| crystal | case | functional | remark | energy of the final state relative to the neutral site alone and HF in the gas [eV] |
|---|---|---|---|---|
| near-interface regular Si–O bond, a-HfO2 on a-SiO2 | 1.3 Å into the amorphous SiO2 from interface 1, total charge 0, reaction: Si-O + HF → Si-F + H-O | HSE06 | one path at one site in one model; an end point may not be fully relaxed; not checked against measurements | 1.32 |